Computed values

monoanion [Ta(H3SiO4)2(OH)4]⁻ in water solution, octahedral, singlet, ligand bound by 2 O, protonated at O ×6; ligand, in any protonation state: silicate by ωB97M-V/SMD//B3LYP-D4 with no outer waters → lowest Wiberg bond order from Ta to the ligand's O 0.69, highest Wiberg bond order from Ta to the ligand's O 0.70, lowest Wiberg bond order from Ta to hydroxide 0.68, highest Wiberg bond order from Ta to hydroxide 0.85